First-principles data

crystal; symmetry; theory; result
Cd4TeSe3; #160; r²SCAN+rVV10; "Bader volume averaged over Cd sites 22.8 Å^3; Bader volume averaged over Te sites 41.9 Å^3; Bader volume averaged over Se sites 35.3 Å^3"
BaCuN; C2/c; DFT (r2SCAN); "Bader volume averaged over Ba sites 27.3 Å^3; Bader volume averaged over Cu sites 18.7 Å^3; Bader volume averaged over N sites 15.9 Å^3"
Fe6O5F7; P1; r²SCAN+U; "Bader volume averaged over Fe sites 8.0 Å^3; Bader volume averaged over O sites 13.3 Å^3; Bader volume averaged over F sites 12.3 Å^3"
orthorhombic Tl2Ba2CuO6; #64; r²SCAN+U; "Bader volume averaged over Tl sites 19.3 Å^3; Bader volume averaged over Ba sites 22.6 Å^3; Bader volume averaged over Cu sites 9.9 Å^3; Bader volume averaged over O sites 14.0 Å^3"
TiPdCu; #107; DFT (r2SCAN); "Bader volume averaged over Ti sites 9.8 Å^3; Bader volume averaged over Pd sites 18.7 Å^3; Bader volume averaged over Cu sites 14.2 Å^3"
La4Y3ScS8; R-3m; DFT (r2SCAN); "Bader volume averaged over La sites 22.9 Å^3; Bader volume averaged over Y sites 15.0 Å^3; Bader volume averaged over Sc sites 11.5 Å^3; Bader volume averaged over S sites 27.0 Å^3"
Sr2FeIr; #160; r²SCAN+rVV10; "Bader volume averaged over Sr sites 34.4 Å^3; Bader volume averaged over Fe sites 20.6 Å^3; Bader volume averaged over Ir sites 35.3 Å^3"
Sr2CuZn3Sn4; #115; DFT (r2SCAN); "Bader volume averaged over Sr sites 20.4 Å^3; Bader volume averaged over Cu sites 18.7 Å^3; Bader volume averaged over Zn sites 19.6 Å^3; Bader volume averaged over Sn sites 29.9 Å^3"
Ta2Fe3Al; #194; DFT (r2SCAN); "Bader volume averaged over Ta sites 15.7 Å^3; Bader volume averaged over Fe sites 14.5 Å^3; Bader volume averaged over Al sites 7.1 Å^3"
Nb3SCl7; P3m1; r²SCAN+rVV10; "Bader volume averaged over Nb sites 12.9 Å^3; Bader volume averaged over S sites 24.1 Å^3; Bader volume averaged over Cl sites 25.7 Å^3"
Tl3RuCl7; #8; r²SCAN+rVV10; "Bader volume averaged over Tl sites 30.6 Å^3; Bader volume averaged over Ru sites 12.7 Å^3; Bader volume averaged over Cl sites 28.5 Å^3"
C6H12MnN8O2; C2/c; r²SCAN+rVV10; "Bader volume averaged over Mn sites 9.8 Å^3; Bader volume averaged over C sites 9.0 Å^3; Bader volume averaged over O sites 17.3 Å^3; Bader volume averaged over N sites 14.2 Å^3; Bader volume averaged over H sites 5.2 Å^3"
Sn3BrF5; #14; DFT (r2SCAN); "Bader volume averaged over Sn sites 22.1 Å^3; Bader volume averaged over Br sites 36.8 Å^3; Bader volume averaged over F sites 14.5 Å^3"
Yb3GeO; #62; DFT (r2SCAN); "Bader volume averaged over Yb sites 17.3 Å^3; Bader volume averaged over Ge sites 37.0 Å^3; Bader volume averaged over O sites 12.7 Å^3"
Ni2RhCu5; #55; DFT (r2SCAN); "Bader volume averaged over Ni sites 11.2 Å^3; Bader volume averaged over Rh sites 14.9 Å^3; Bader volume averaged over Cu sites 11.0 Å^3"
Cs3La2DySe6; #12; r²SCAN+rVV10; "Bader volume averaged over Cs sites 38.4 Å^3; Bader volume averaged over La sites 22.4 Å^3; Bader volume averaged over Dy sites 17.0 Å^3; Bader volume averaged over Se sites 39.3 Å^3"